1. AsPO<sub>5</sub> in #19, electron transport: r²SCAN + SOC thermopower S with 1e+18 carriers/cm³ at 900 K -554 μV K⁻¹, thermopower S with 1e+19 carriers/cm³ at 900 K -357 μV K⁻¹, thermopower S with 1e+20 carriers/cm³ at 900 K -173 μV K⁻¹
2. NaCl-type PrP, holes in the valence band: r²SCAN + SOC (remark: The undoped crystal's own electrons and holes change the coefficient by 10 μV/K or more up to 10²⁰ per cm³ at 300 K, up to 10²¹ at 600 K and up to 10²¹ at 900 K, and the second set's often at heavier doping and lower temperature too. Those values, of which some even have their sign reversed, hang on the overlap, and on giving electrons and holes the same relaxation time. r2SCAN can close a real gap. In the DFT code and without spin-orbit coupling, HSE06 gives these bands no gap) thermopower S with 1e+18 carriers/cm³ at 900 K -9 μV K⁻¹, thermopower S with 1e+19 carriers/cm³ at 900 K -8 μV K⁻¹, thermopower S with 1e+20 carriers/cm³ at 900 K 1 μV K⁻¹, thermopower S with 1e+21 carriers/cm³ at 900 K 70 μV K⁻¹
3. Mo<sub>2</sub>ZnO<sub>7</sub> in #4, holes in the valence band: HSE06 + SOC thermopower S with 1e+18 carriers/cm³ at 900 K 842 μV K⁻¹, thermopower S with 1e+19 carriers/cm³ at 900 K 643 μV K⁻¹, thermopower S with 1e+20 carriers/cm³ at 900 K 445 μV K⁻¹, thermopower S with 1e+21 carriers/cm³ at 900 K 248 μV K⁻¹
4. Ba2V2O7 in P-1, holes: r²SCAN + SOC (remark: The holes are so heavy that they may hop rather than move in bands, which the calculation assumes) thermopower S with 1e+18 carriers/cm³ at 900 K 796 μV K⁻¹, thermopower S with 1e+19 carriers/cm³ at 900 K 598 μV K⁻¹, thermopower S with 1e+20 carriers/cm³ at 900 K 399 μV K⁻¹, thermopower S with 1e+21 carriers/cm³ at 900 K 200 μV K⁻¹